According to ωB97X-D3(BJ), gaseous HfCp2Me⁺ (singlet, cation of: bis(cyclopentadienyl)(methyl)hafnium) has a Hirshfeld charge q(Hf) of 0.74 e, a Hirshfeld fragment charge of each Cp of 0.21 e and a Hirshfeld charge on the CH₃ ligand of -0.16 e.
At the r2SCAN+rVV10 level, the reaction SiF4(g) → SiF3* + F* (dissociative adsorption) at two neighbouring rebonded atoms at a step's foot (bare Si and bare Si) on otherwise H-covered Si(001)-2×1 with rebonded SB steps (4.73 nm² cell) (remark: not checked against measurements) shows an energy of adsorption before reaction, with negative values for bound states of 0.14 eV and a product energy referenced to the separated reactants of -2.10 eV.
At the RPBE at r2SCAN's lattice level, F on O's site next to interstitial H in alpha-Al2O3 (R-3c) (charge -2, C1 symmetry) shows a smallest bond length r(H–Al) at the defect centre (80-site cell, one-point Brillouin-zone sampling) of 1.557 Å and a smallest bond length r(F–Al) at the defect centre (80-site cell, one-point Brillouin-zone sampling) of 1.723 Å.
At the r2SCAN+rVV10 level, polar orthorhombic HfO2 (space group 29) with cation-site Al at 6.25% and compensating O vacancies on 1.56% of the O sublattice ((111) film, -1% epitaxial strain, one Hf30Al2O63 SQS supercell) (remark: not checked against measurements) shows a lattice parameter a of 5.201 Å, a cell length b of 4.989 Å and a unit-cell parameter c of 5.007 Å.